We ran CCSD(T)//ωB97X-D3(BJ) on the gas-phase dissociative ionization e⁻ + c-C4H7F → C4H7 (SMILES [CH]1CCC1) + F⁺ + 2 e⁻ (parent molecule: fluorocyclobutane) and found that its thermochemical threshold energy at 0 K is 22.29 eV.